At the r²SCAN level, CaO6P2Tl2 in No. 166 shows a field gradient Vzz (P) of -0.99 ×10²¹ V/m², a field gradient's asymmetry (P) of 0.00, a field gradient Vzz (O) of 7.20 ×10²¹ V/m², a field gradient's asymmetry (O) of 0.16, a quadrupole coupling size (O) of 4.46 MHz and a highest NQR line (O) of 1.33 MHz.
At the r²SCAN+rVV10 level, C13H13CuN3O3 in P21 shows a field gradient Vzz (Cu) of -14.0 ×10²¹ V/m², a field gradient's asymmetry (Cu) of 0.22, a quadrupole coupling size (Cu) of 74.3 MHz and a highest NQR line (Cu) of 37.4 MHz.